compound  symmetry  functional  volume [Å³ per atom]
Ho5Tl4  P63/mcm  GGA-PBE  27.8
monoclinic MgV8O9  C2/m, no. 12  r²SCAN  9.8